compound; space group; theory; electron effective mass [electron masses]
C10H12N6O2; P21/c; r2SCAN+rVV10; 5.40
C12H12BiCl3N2; P-1; r2SCAN+rVV10; 2.00
TlPF6; R-3m; r2SCAN meta-GGA; 0.90
CaGe2S4; Pnma; r2SCAN meta-GGA; 0.73
AgCoPaO4; Imma; r2SCAN+U; 1.30
La(SeO4)Cl; C2/m; r2SCAN meta-GGA; 2.00
Nd2USe5; Pnma; r2SCAN+rVV10; 1.40
C7H5ONS; P21; r2SCAN+rVV10; 5.30
Rb2TlNpS4; P2/m; r2SCAN+rVV10; 4.20
TlBi(SO4)2; R-3; r2SCAN meta-GGA; 1.20
Ba2Sr(BO3)2; C2/m; r2SCAN meta-GGA; 0.67
CsRbSiTe2Se; C2/m; r2SCAN+rVV10; 1.00
Ga2PaBr6; R-3; r2SCAN+rVV10; 9.00
Cs3RbAg2P2; Pm; r2SCAN+rVV10; 0.41
K3Zn2NiF9; P-3m1; r2SCAN+U; 6.90
MnH2Cl4; C2/m; r2SCAN+U+rVV10; 2.00